180° domain wall on the (010) plane of Pca2_1 Hf<sub>0.5</sub>Zr<sub>0.5</sub>O<sub>2</sub>, with the tetragonal pattern reversed and the polar layers in register, which is locally Pbca, cations ordered in planes that alternate along c, at -3% biaxial strain across the polar axis / r²SCAN+rVV10 / mean bond distance around Hf atoms in the domain interior 2.118 Å / mean bond distance around Zr atoms in the domain interior 2.134 Å / ⟨d(Hf)⟩ at the DW 2.117 Å / ⟨d(Zr)⟩ at the DW 2.132 Å / average bond distance around Hf in the transition state of domain-wall migration 2.156 Å / average bond distance around Zr in the transition state of domain-wall migration 2.167 Å